DFT results

Cu7Ag [Fm-3m]
functional: PET-OMAD-S (machine-learned potential)
volume per atom: 12.1 Å^3/atom

Ag5Cu3 [#107], -2% strain applied along the [100] axis
functional: PBEsol
N(E) within ~0.2 eV of E_F: 0.254 states/eV per atom
energy relative to the unstrained structure: 1.376 meV/atom
applied uniaxial stress (σ > 0 for tension): -1.583 GPa

Mo3MnIn2C2 [#156]
functional: PBEsol
E_f: -0.07 eV atom⁻¹

Cu2TiSe2Te [#44], biaxial ε_∥ = -1.5%, (001) plane
functional: r2SCAN
calculated minimum direct energy gap: 0.542 eV

HfTi3O8 [#71]
functional: PBEsol
calculated minimum direct energy gap: 2.173 eV

Sc3Zr2Co2 [#12]
functional: r2SCAN
E_f: -0.17 eV atom⁻¹

Mn3Au11 [#12]
functional: PBEsol
magnetic moment per atom: 0.89 μB per atom

RbAgRuCl6 [#149]
functional: HLE17
remark: doubtful: the cells may be in different spin or electronic states, so their differences needn't come from the stated change
calculated VBM–CBM gap: 0.00 eV

TlCuGa2Te4 [I-42m]
functional: LDA
calculated VBM–CBM gap: 0.00 eV

Np2Pt2In [#127]
functional: PBEsol
remark: not the ground state
volume per atom: 21.3 Å^3/atom

C46H54Si2 [#2]
functional: non-SCC DFTB+LJ (tight binding)
remark: doubtful
hole conductivity effective mass (directional harmonic mean): 3.966 mₑ

CSe2 [#62]
functional: r2SCAN+D3(BJ)
calculated VBM–CBM gap: 2.26 eV

AuCo2Sn2 [#51]
functional: WC
N(E) within ~0.2 eV of E_F: 0.662 states/eV per atom
DOS spin polarization near E_F: -17.74 %
largest local spin magnetic moment μ_spin: 0.421 μB

Fe3Pt2PdNi6 [#25], at p = 2.5 GPa
functional: PBEsol
volume per atom: 11.8 Å^3/atom

MgZnGa2Al2O8 [#44]
functional: r2SCAN
conduction-band effective mass: 0.32 mₑ

MoTaSeTe3 [P3m1]
functional: HSE06
calculated VBM–CBM gap: 0.00 eV

Ta2Nb3Ti2 [R-3m], on the lattice of Ta2W3Ti2
functional: OFR2
N(E) within ~0.2 eV of E_F: 1.609 states/eV per atom

HfWAg [#129]
functional: r2SCAN-L
remark: doubtful: it includes the strain energy of another functional's geometry
E_f: -0.02 eV atom⁻¹

CoFe8Pd3 [#10]
functional: HSEsol
magnetic moment per atom: 2.36 μB per atom

In2AlP2As [#156]
functional: TASK
calculated VBM–CBM gap: 1.76 eV

InSnSb [#186]
functional: r2SCAN
volume per atom: 29.8 Å^3/atom

Ne [#229], at p = 2 GPa
functional: optB86b-vdW
remark: doubtful
hole conductivity effective mass (directional harmonic mean): 4.392 mₑ

CsH3Cd2S2O10 [#12]
functional: PBEsol
wavenumber of the lowest-lying optical phonon at the Brillouin zone centre (negative if imaginary): -38.26 cm-1
mean clamped-ion dielectric constant: 2.884
polarization-averaged long-wavelength refractive index: 1.698

scheelite-type PbWO4, -0.5% strain applied along the [001] axis
functional: HSE06
average strain perpendicular to the loading direction: 0.157 %